Computed values

When the reaction CH2CHCCH2* + O* → CH2CCHCH* + OH* on Ir(111) is calculated with RPBE//rev-vdW-DF2 (remark: not checked against measurements), the energy change of the surface reaction, each species adsorbed on its own is 0.33 eV.

We ran ωB97M-V//r2SCAN+rVV10 on the reaction ethanedithiol → C2H5S2* + H* (by S-H scission, opening one of the surface's Si-N bonds; ethanedithiol = 1,2-ethanedithiol) on a-Si₃N₄ surface bearing 4.3 NH₂ groups and 4.3 NH groups per nm² (1.16 nm² cell) (remark: not checked against measurements; its edge-sharing tetrahedra may be unusually reactive; one patch of a glass that a learned potential made; the slab has a lower form) and found that its reaction energy to the adsorbed products, relative to the separated reactants is -0.65 eV.

When a Si atom (bonded to 3 N at 1.87 to 1.97 Å; 0.0 Å from the defect's centre; 2.3 Å into the amorphous Si3N4 from the interface) at a Si dangling bond (backed by three N) (charge -1; 2.3 Å into the amorphous Si3N4 from the interface) in a stack of structural model 2 of the SiO₂ film on Si₃N₄ is calculated with HSE06 ΔSCF (remark: atoms' shifts narrowly missed their lab check; one small model of the interface; the frozen core made Si's shifts 12% too large in test molecules), the silicon 2p binding energy minus its average over the interior of the amorphous Si₃N₄ lacking the defect is -1.90 eV.

When an In atom (neighbours O at 2.08, 2.09, 2.22 and 2.27 Å; nearest metal Zn at 2.97 Å; 1.92 Å from the defect) with the most spin in its sphere at an O vacancy holding one H (charge 0; as H on metal; the missing O was bonded to 1 In and 3 Zn; nearest metals In at 1.9 Å, Zn at 1.9 Å, In at 2.4 Å, In at 2.6 Å and Zn at 3.2 Å) in amorphous In-Zn-O with In:Zn = 1:2 is calculated with LAK on r2SCAN geometries (remark: a learned potential made the glass; it may ionize in a larger cell; this form is never the stable one in HSE06), the integrated s spin density within the atom's PAW sphere is 0.060 electrons, the on-site p spin magnetisation within the PAW radius is 0.047 electrons and the atomic d spin population ρd within the PAW radius is 0.005 electrons.

We ran one-shot HSE06 on r2SCAN+rVV10 orbitals and geometries on an unsupported 9-cation-layer slab model of the (110) surface of cubic fluorite CeO₂ (Fm-3m) (bare) (remark: this method missed its lab check; the k-mesh can miss a band edge) and found that its mean bulk-based ionization potential (IP) of the top and bottom surfaces is 6.03 eV.

We ran PBEsol on HSE06 geometries on vanadium (V, which isn't a vacancy) on Si's site in alpha-quartz SiO2 (space group P3221) (charge 0, spin 1/2, about C2 symmetry, nucleus: O with 2 Si at 1.61 Å, 3.99 Å from the atom with the most spin, mean of 2 alike) and found that its isotropic hyperfine parameter a for ¹⁷O is -0.63 MHz, its ¹⁷O axial hyperfine parameter b with A∥ = a + 2b is -0.19 MHz, its ¹⁷O CQ is -4.99 MHz and its site spin magnetisation (Voronoi-cell integration) is 0.000 electrons.

We ran B3LYP-D4/C-PCM with no outer waters on [MoO(H₂O)₅]2+ (solvent: water) (distorted octahedral, singlet) and found that its Mo–O(oxido) bond length is 1.669 Å, its shortest Mo–OH2 bond length is 2.109 Å and its length of the longest molybdenum–water bond is 2.362 Å.

We ran r2SCAN-D4//ωB97X-D3(BJ) on the loss of F⁻ from WOF on gas-phase electron attachment to leave neutral WO (remark: not checked against measurements; a ground state's spin is unsure) and found that its reaction threshold energy from thermochemistry at 0 K is 3.04 eV.